Simulation summary

Within rigid-ion Morse (force field), orthorhombic GdScO3 (+3% uniaxial strain along [100], other dimensions held) is found to have a total energy per atom referenced to zero strain of 10.35 meV/atom and a uniaxial stress σ (positive in tension) of 8.421 GPa.
Cs2MoO2S2 (space group No. 15) (-3.6% biaxial strain in the (001) plane) was studied in r2SCAN+D3(BJ), where its total energy per atom referenced to zero strain equals 10.06 meV/atom and its half-trace of the in-plane stress tensor (compression negative) equals -1.730 GPa.
Ga2AlNP2 (space group Imm2) (-3% biaxial strain in the (001) plane, other dimensions held) was studied in PET-OMAD-S+D3(BJ) (machine-learned potential), where its total energy per atom referenced to zero strain equals 24.74 meV/atom and its half-trace of the in-plane stress tensor (compression negative) equals -8.653 GPa.
Sr4Sb2O (space group No. 107) (+2.4% biaxial strain in the (001) plane) was studied in TM (remark: doubtful), where its total energy per atom referenced to zero strain equals 10.33 meV/atom and its half-trace of the in-plane stress tensor (compression negative) equals 2.199 GPa.
chalcopyrite CuGaTe2 (-3% uniaxial strain along [110]) was studied in r2SCAN+SOC, where its total energy per atom referenced to zero strain equals 6.106 meV/atom and its uniaxial stress σ (positive in tension) equals -2.412 GPa.
Within r2SCAN meta-GGA, wurtzite AlSb (space group P63mc) (-1.5% biaxial strain in the (0001) plane) is found to have a total energy per atom referenced to zero strain of 5.457 meV/atom and a half-trace of the in-plane stress tensor (compression negative) of -2.023 GPa.
Within r2SCAN meta-GGA, Ba2CdTeO6 (space group No. 148) (+2.4% biaxial strain in the (0001) plane) is found to have a total energy per atom referenced to zero strain of 10.79 meV/atom and a half-trace of the in-plane stress tensor (compression negative) of 4.787 GPa.
Within MACE-MPA-0 (machine-learned potential), Fe2Co3Ge (iron cobalt germanide) (space group No. 164) (-3% uniaxial strain along [0001]) is found to have a total energy per atom referenced to zero strain of 12.05 meV/atom and a uniaxial stress σ (positive in tension) of -11.39 GPa.
Within MACE-MPA-0 (machine-learned potential), L10 NiFe (space group P4/mmm) (-1.5% uniaxial strain along [100]) is found to have a total energy per atom referenced to zero strain of 2.156 meV/atom and a uniaxial stress σ (positive in tension) of -4.128 GPa.
MgO (magnesium oxide) (space group No. 136) (-1.5% uniaxial strain along [110]) was studied in DFT (PBEsol), where its total energy per atom referenced to zero strain equals 1.145 meV/atom and its uniaxial stress σ (positive in tension) equals -1.944 GPa.
Within r2SCAN+D4, ordered Cd0.2Zn0.8Se0.4Te0.6 (space group No. 160) (+1% uniaxial strain along [1-100]) is found to have a total energy per atom referenced to zero strain of 0.534 meV/atom and a uniaxial stress σ (positive in tension) of 0.631 GPa.
A-type Y2O3 (space group P-3m1) (+0.75% uniaxial strain along [1-100]) was studied in DFT (PBEsol), where its total energy per atom referenced to zero strain equals 0.162 meV/atom and its uniaxial stress σ (positive in tension) equals 0.585 GPa.
Mg2Hg2ZnS5 (space group R3m) (-1.5% biaxial strain in the (11-20) plane) was studied in DFT (PBEsol), where its total energy per atom referenced to zero strain equals 2.939 meV/atom and its half-trace of the in-plane stress tensor (compression negative) equals -1.352 GPa.
WOCl4 (space group No. 79) (-1% biaxial strain in the (001) plane) was studied in rVV10, where its total energy per atom referenced to zero strain equals 0.461 meV/atom and its half-trace of the in-plane stress tensor (compression negative) equals -0.330 GPa.
Within r2SCAN meta-GGA, ordered In0.5Ga0.5Te (space group No. 140) (-0.5% uniaxial strain along [100]) is found to have a total energy per atom referenced to zero strain of 0.112 meV/atom and a uniaxial stress σ (positive in tension) of -0.146 GPa.
ordered In0.5Ga0.5P0.5As0.5 (space group No. 25) (-3.6% uniaxial strain along [001], other dimensions held) was studied in DFT (PBEsol), where its total energy per atom referenced to zero strain equals 10.89 meV/atom and its uniaxial stress σ (positive in tension) equals -3.842 GPa.
wurtzite CdSe (space group P63mc) (-1% uniaxial strain along [1-100]) was studied in MACE-MPA-0+D3(BJ) (machine-learned potential), where its total energy per atom referenced to zero strain equals 0.285 meV/atom and its uniaxial stress σ (positive in tension) equals -0.313 GPa.
RbBrF2 (space group No. 194) (+2.25% shear strain between [0001] and [1-100]) was studied in PET-OMat-S (machine-learned potential), where its total energy per atom referenced to zero strain equals -0.030 meV/atom and its shearing stress (τ) equals -0.013 GPa.
Within r2SCAN meta-GGA, ordered In0.75Al0.25N (space group No. 215) (+2% biaxial strain in the (001) plane, other dimensions held) is found to have a total energy per atom referenced to zero strain of 10.90 meV/atom and a half-trace of the in-plane stress tensor (compression negative) of 6.196 GPa.
ordered MgS0.5Te0.5 (space group No. 156) (+0.75% biaxial strain in the (0001) plane) was studied in DFT (PBEsol), where its total energy per atom referenced to zero strain equals 0.658 meV/atom and its half-trace of the in-plane stress tensor (compression negative) equals 0.511 GPa.
Within DFT (PBEsol), zinc-blende ZnS (space group F-43m) (-0.5% biaxial strain in the (111) plane) is found to have a total energy per atom referenced to zero strain of 0.757 meV/atom and a half-trace of the in-plane stress tensor (compression negative) of -0.825 GPa.
Within HSE06 hybrid DFT, GeSi8C (space group No. 160) (+0.5% biaxial strain in the (10-10) plane) is found to have a total energy per atom referenced to zero strain of 0.629 meV/atom and a half-trace of the in-plane stress tensor (compression negative) of 1.114 GPa.
Within r2SCAN meta-GGA, B2PAs (space group No. 115) (+1.5% shear strain between [100] and [001]) is found to have a total energy per atom referenced to zero strain of 1.555 meV/atom and a shearing stress (τ) of 2.629 GPa.
Within DFT (PBEsol), BaCa2SeO6 (space group No. 148) (+2% biaxial strain in the (0001) plane) is found to have a total energy per atom referenced to zero strain of 7.463 meV/atom and a half-trace of the in-plane stress tensor (compression negative) of 4.371 GPa.